Simulation summary

Q: What does HSE06 on r2SCAN geometries give for an In atom (neighbours O at 2.09, 2.11, 2.12, 2.17 and 2.22 Å; nearest metal In at 3.11 Å; 2.29 Å from the defect) at an O vacancy (charge +1; the missing O was bonded to 2 In and 1 Ga; nearest metals Ga at 1.8 Å, In at 2.3 Å, In at 2.4 Å, Ga at 3.2 Å and In at 3.4 Å) in underdense amorphous InGaZnO4 of density 5.24 g/cm³ (remark: a learned potential made the glass; this form is never the stable one in HSE06)?
A: The net s spin on the atom (in its PAW sphere) is 0.004 electrons, the net p spin on the atom (in its PAW sphere) is 0.003 electrons and the net d spin on the atom (in its PAW sphere) is 0.003 electrons.